1. an O vacancy near the interface of amorphous SiO2 on amorphous InGaZnO4 (model 2), 1.8 Å into the amorphous SiO2 from interface 2: HISS (remark: one site in one model; shallow levels aren't counted) most stable defect charge state with the Fermi energy at the amorphous InGaZnO₄ valence-band edge 2 e, stable charge state with the Fermi level at the conduction band minimum of a-InGaZnO₄ 0.00 e